DFT results

O vacancy near the amorphous Al2O3/amorphous InGa3Zn2O8 interface, distance to interface 1 = 2.4 Å, in a-InGa3Zn2O8, nearest neighbors 2 × Ga, 2 × Zn | hybrid DFT (HSE06) (remark: one site in one model; one charge is only metastable; the glass itself may hold the carrier; includes a wider rearrangement of the stack; not converged with the cell's size; a lower structure may be missing; this method missed its lab check; includes rebonding) | energy of the vertical +1 → +2 charge transition level measured from the valence band edge of amorphous InGa3Zn2O8: 1.29 eV | E_relax after vertical transition (+1 → +2): 1.60 eV | mass-weighted atomic displacement on charge capture or emission, ΔQ (+2/+1): 11.7 amu^½ Å